formula, symmetry, theory, cell volume per atom [A^3/atom]
GaVO4, I-4, r²SCAN, 19.4